{"compound": "ZrNbCo4", "space_group": "No. 216", "method": "GGA-PBEsol", "unit-cell edge length a [Å]": 6.718, "mass per unit volume [g/cc]": 9.196, "mean nearest-neighbour distance [Å]": 2.510, "mean nearest-neighbour (NN) distance of cobalt for a coordination number of 6 [Å]": 2.375}
{"compound": "ScInAlN3", "space_group": "No. 156", "system": "mercury dopant on an indium site (site 1 of 2), 1 in every 6 substituted", "method": "r²SCAN", "unit-cell edge length a [Å]": 3.385, "lattice constant c [Å]": 16.37, "average bond length at the dopant site (4 nearest neighbors) [Å]": 2.251, "ΔV_atom/V_atom [%]": 0.534}
{"compound": "KYTe2", "space_group": "No. 166", "method": "r²SCAN", "unit-cell edge length a [Å]": 4.492, "lattice constant c [Å]": 24.52}
{"compound": "Mn3GeC", "space_group": "No. 221", "method": "GGA-PBEsol", "unit-cell edge length a [Å]": 3.743}
{"compound": "In4GaAlSb6", "space_group": "No. 5", "method": "r²SCAN", "unit-cell edge length a [Å]": 8.093, "b-axis length [Å]": 24.25, "lattice constant c [Å]": 3.216, "conventional unit-cell parameter β [deg]": 90.29}
{"compound": "Na2PdO3", "space_group": "No. 12", "system": "calcium dopant on a sodium site (site 2 of 3), 1 in every 12 substituted", "method": "r²SCAN", "unit-cell edge length a [Å]": 5.420, "b-axis length [Å]": 9.414, "lattice constant c [Å]": 5.616, "average bond length at the dopant site (6 nearest neighbors) [Å]": 2.264, "ΔV_atom/V_atom [%]": 2.423}
{"compound": "orthorhombic calcium titanate", "system": "cobalt dopant on a calcium site, 1 in every 8 substituted", "method": "GGA-PBEsol", "unit-cell edge length a [Å]": 5.460, "b-axis length [Å]": 7.585, "lattice constant c [Å]": 5.319, "average bond length at the dopant site (8 nearest neighbors) [Å]": 2.368, "ΔV_atom/V_atom [%]": 0.002}
{"compound": "Sr3Al11", "space_group": "No. 71", "method": "r²SCAN", "unit-cell edge length a [Å]": 4.485, "b-axis length [Å]": 10.28, "lattice constant c [Å]": 13.22}
{"compound": "Cd2GeAs4", "space_group": "No. 62", "system": "zinc dopant on an arsenic site (3-fold site), 1 in every 16 substituted", "method": "r²SCAN", "unit-cell edge length a [Å]": 7.246, "b-axis length [Å]": 7.595, "lattice constant c [Å]": 12.76, "average bond length at the dopant site (3 nearest neighbors) [Å]": 2.351, "ΔV_atom/V_atom [%]": 1.184}
{"compound": "NiAl7", "space_group": "No. 225", "system": "copper dopant on a nickel site, 1 in every 4 substituted", "method": "r²SCAN", "unit-cell edge length a [Å]": 7.818, "average bond length at the dopant site (12 nearest neighbors) [Å]": 2.800, "ΔV_atom/V_atom [%]": 0.711}
{"compound": "VSn3S6Se2", "space_group": "No. 10", "system": "indium dopant on a tin site (site 2 of 3), 1 in every 6 substituted", "method": "r²SCAN+D3(BJ)", "unit-cell edge length a [Å]": 6.395, "b-axis length [Å]": 3.580, "lattice constant c [Å]": 11.91, "average bond length at the dopant site (6 nearest neighbors) [Å]": 2.670, "ΔV_atom/V_atom [%]": -0.341}
{"compound": "wolframite-type indium vanadate", "space_group": "No. 13", "system": "zirconium dopant on a vanadium site, 1 in every 4 substituted", "method": "HSE", "unit-cell edge length a [Å]": 4.797, "b-axis length [Å]": 5.770, "lattice constant c [Å]": 5.003, "average bond length at the dopant site (6 nearest neighbors) [Å]": 2.090, "ΔV_atom/V_atom [%]": 5.726}
{"compound": "InSe3", "space_group": "P1", "method": "HSE06+D3", "unit-cell edge length a [Å]": 4.116, "b-axis length [Å]": 7.034, "lattice constant c [Å]": 9.037, "mass per unit volume [g/cc]": 4.918, "mean nearest-neighbour distance [Å]": 2.444, "mean layer spacing [Å]": 6.518}
{"compound": "Ag2Ga2SSe3", "space_group": "No. 1", "method": "r²SCAN", "unit-cell edge length a [Å]": 6.961, "b-axis length [Å]": 7.204, "lattice constant c [Å]": 8.076, "mass per unit volume [g/cc]": 5.433, "mean nearest-neighbour distance [Å]": 2.390, "mean nearest-neighbour (NN) distance of sulfur for a coordination number of 4 [Å]": 2.446}
{"compound": "rock-salt InAs", "space_group": "Fm-3m", "system": "Ta substituting for In, 1 in 16", "method": "r²SCAN", "unit-cell edge length a [Å]": 5.678, "average bond length at the dopant site (6 nearest neighbors) [Å]": 2.665, "ΔV_atom/V_atom [%]": -0.301}
{"compound": "CsCl-type RhIn", "system": "manganese dopant on a rhodium site, 1 in every 16 substituted", "method": "r²SCAN", "unit-cell edge length a [Å]": 3.199, "average bond length at the dopant site (8 nearest neighbors) [Å]": 2.736, "ΔV_atom/V_atom [%]": -0.477}
{"compound": "Ti2VAu", "space_group": "No. 131", "system": "tungsten dopant on a titanium site, 1 in every 16 substituted", "method": "r²SCAN", "unit-cell edge length a [Å]": 5.005, "lattice constant c [Å]": 4.978, "average bond length at the dopant site (14 nearest neighbors) [Å]": 2.892, "ΔV_atom/V_atom [%]": -0.060}
{"compound": "hawleyite (cadmium sulfide)", "system": "tellurium dopant on a cadmium site, 1 in every 16 substituted", "method": "r²SCAN", "unit-cell edge length a [Å]": 5.920, "average bond length at the dopant site (4 nearest neighbors) [Å]": 2.856, "ΔV_atom/V_atom [%]": 1.866}
{"compound": "ordered Mn3Ge0.5Sn0.5", "space_group": "No. 200", "method": "r²SCAN", "unit-cell edge length a [Å]": 5.035, "mass per unit volume [g/cc]": 6.778, "mean nearest-neighbour distance [Å]": 2.572, "mean nearest-neighbour (NN) distance of tin for a coordination number of 12 [Å]": 2.820}
{"compound": "Co5PtAl6", "space_group": "No. 65", "method": "GGA-PBEsol", "unit-cell edge length a [Å]": 4.051, "b-axis length [Å]": 12.15, "lattice constant c [Å]": 5.754}
{"compound": "BaPdGeSi2", "space_group": "No. 107", "method": "r²SCAN", "unit-cell edge length a [Å]": 4.452, "lattice constant c [Å]": 10.41, "mass per unit volume [g/cc]": 5.994, "mean nearest-neighbour distance [Å]": 2.671, "minimum atomic pair distance r_min [Å]": 2.453}
{"compound": "In3S4", "space_group": "No. 141", "system": "cadmium dopant on an indium site (6-fold site), 1 in every 12 substituted", "method": "r²SCAN", "remark": "doubtful: the k-mesh, or the interpolation on it, may be too coarse", "unit-cell edge length a [Å]": 7.811, "lattice constant c [Å]": 10.98}
{"compound": "cobalt sulfarsenide", "space_group": "No. 31", "method": "r²SCAN", "unit-cell edge length a [Å]": 3.467, "b-axis length [Å]": 4.584, "lattice constant c [Å]": 5.547}
{"compound": "ZrNi2Si3", "space_group": "No. 12", "system": "zinc dopant on a silicon site (5-fold site), 1 in every 24 substituted", "method": "r²SCAN", "unit-cell edge length a [Å]": 5.354, "b-axis length [Å]": 5.354, "lattice constant c [Å]": 12.03, "average bond length at the dopant site (5 nearest neighbors) [Å]": 2.362, "ΔV_atom/V_atom [%]": 0.459}
{"compound": "D024 TiPd3", "space_group": "No. 194", "system": "tin dopant on a titanium site (site 2 of 2), 1 in every 12 substituted", "method": "r²SCAN", "unit-cell edge length a [Å]": 5.521, "lattice constant c [Å]": 9.006, "average bond length at the dopant site (12 nearest neighbors) [Å]": 2.809, "ΔV_atom/V_atom [%]": 0.693}
{"compound": "CrMn2Ni", "space_group": "P4/mmm", "method": "GGA-PBEsol", "remark": "doubtful", "unit-cell edge length a [Å]": 2.892, "lattice constant c [Å]": 5.424, "mass per unit volume [g/cc]": 8.074, "mean nearest-neighbour distance [Å]": 2.449, "minimum atomic pair distance r_min [Å]": 2.444}
{"compound": "Mg2AuGaSe4", "space_group": "No. 121", "method": "HSE", "unit-cell edge length a [Å]": 5.956, "lattice constant c [Å]": 11.44, "mass per unit volume [g/cc]": 5.167, "mean nearest-neighbour distance [Å]": 2.483, "minimum atomic pair distance r_min [Å]": 2.418}
{"compound": "RbTcF6", "space_group": "No. 166", "method": "r²SCAN", "unit-cell edge length a [Å]": 7.662, "mass per unit volume [g/cc]": 3.862, "mean nearest-neighbour distance [Å]": 2.006}
{"compound": "L21 TiNi2Sn", "system": "hafnium dopant on a titanium site, 1 in every 8 substituted", "method": "r²SCAN", "unit-cell edge length a [Å]": 6.088, "average bond length at the dopant site (8 nearest neighbors) [Å]": 2.680, "ΔV_atom/V_atom [%]": 1.067}
{"compound": "CaMgYZn", "space_group": "F-43m", "method": "r²SCAN", "unit-cell edge length a [Å]": 7.456}
{"compound": "ScZrP2", "space_group": "No. 123", "system": "arsenic dopant on a phosphorus site (next to 2 Sc and 4 Zr), 1 in every 16 substituted", "method": "r²SCAN", "unit-cell edge length a [Å]": 3.758, "lattice constant c [Å]": 5.299, "average bond length at the dopant site (6 nearest neighbors) [Å]": 2.714, "ΔV_atom/V_atom [%]": 0.642}
{"compound": "L12-ordered Fe3Pt", "system": "indium dopant on a platinum site, 1 in every 8 substituted", "method": "GGA-PBEsol", "unit-cell edge length a [Å]": 3.679, "average bond length at the dopant site (12 nearest neighbors) [Å]": 2.637, "ΔV_atom/V_atom [%]": 0.498}